With r2SCAN+rVV10 shifted to the HSE06 gap, we obtain for AuRbCsBr (space group R3m) a direct absorption onset at α = 1 μm⁻¹ of 3.64 eV, a calculated absorption onset relative to the band gap of 0.25 eV, a direct absorption onset at α = 10 μm⁻¹ of 3.73 eV, an α_dir(589 nm) of 0.00 per μm and an ideal solar cell efficiency for a 0.5 μm thick absorber with direct absorption only of 0.7 %. Calculations on SrSn2Cl6·5H2O (space group C2/c) with r2SCAN+rVV10 shifted to the HSE06 gap yield a static refractive index n(0) of 1.84, an electronic dielectric constant of 3.40, a refractive index at 589 nm of 1.89, a birefringence Δn at long wavelengths of 0.037, a birefringence (λ = 589 nm) of 0.041 and a reciprocal dispersive power of 24. With hybrid DFT (HSE06), we obtain for Au2CaGeSe4 (space group I222) a calculated minimum direct band gap of 1.62 eV, a calculated E_g^SOC of 1.52 eV and a calculated minimum vertical band gap in the presence of SOC of 1.58 eV. Calculations on Na2KRbTe2 (space group P4mm) with r2SCAN+rVV10 yield an ab-plane effective electron mass of 0.26 m0 and an electron mass parallel to the c-axis of 0.24 m0. With DFT (r2SCAN), we obtain for AlPd2Ca (space group P63/mmc) a compression modulus of 65 GPa. Calculations on BiZnSr2As (space group Cmc21) with hybrid DFT (HSE06) yield a calculated energy gap of 0.58 eV. Calculations on Ga6Ti10N (space group P-31m) with DFT (r2SCAN) yield an elastic constant C11 of 271 GPa, an elastic constant C12 of 91.3 GPa, an elastic constant C13 of 66.4 GPa, an elastic constant C33 of 228 GPa, an elastic constant C44 of 91.5 GPa and an elastic constant C15 of 13.1 GPa. Calculations on C2H7N3S (space group P21/c) with r2SCAN+rVV10 yield a ΔH_f of -0.13 eV per atom. Calculations on Pd10YSr (space group Pmmm) with DFT (r2SCAN) yield a ΔH_f of -0.45 eV per atom. With r2SCAN+U, we obtain for Eu2ScMoO6 (space group P21/c) a shortest Mo–O bond length of 2.01 Å, a shortest Sc–O bond length of 2.07 Å and a shortest Eu–O bond length of 2.38 Å. Calculations on Ga2Zn6Cu (space group Immm) with DFT (r2SCAN) yield an interband ε_2 at 3 eV of 12 and an interband ε_2 at 5 eV of 3.5. Calculations on RbBCl3 (space group Pnnm) with r2SCAN+rVV10 yield an occupation n_4p per Rb atom of 6.0, a DOS-weighted average of E − E_VBM over occupied Rb 4p states of -9.43 eV, an occupation n_2p per B atom of 2.2, an occupation n_3p per Cl atom of 5.4 and a DOS-weighted average of E − E_VBM over occupied Cl 3p states of -2.53 eV. Calculations on chalcomenite (CuSeO3·2H2O) with r2SCAN+U yield a magnetic moment of 0.00 Bohr magnetons per atom. Calculations on FeVO4 (space group P-1) with r2SCAN+U+rVV10 shifted to the HSE06 gap yield a real part of the refractive index at 589 nm with the electric field 47° off the a axis of 2.29, a n (λ = 589 nm, E at 36° to b) of 2.35 and a principal refractive index at 589 nm (axis inclined 36° to c) of 2.43. With r2SCAN+U, we obtain for Ni2MgSbO6 (space group R3) a calculated energy gap of 0.00 eV. Calculations on Ni8Mg2YLa (space group R3m) with DFT (r2SCAN) yield a plasma energy ħω_p of 3.04 eV, a root mean square (RMS) electron velocity on the Fermi surface of 3.05 ×10⁵ m/s, a resistivity–mean free path product (ρλ) of 17.9 ×10⁻¹⁶ Ω m², a smallest principal plasma frequency of 2.96 eV, a maximum plasma frequency of 3.07 eV and a ρ_0λ along the best axis of 17.4 ×10⁻¹⁶ Ω m².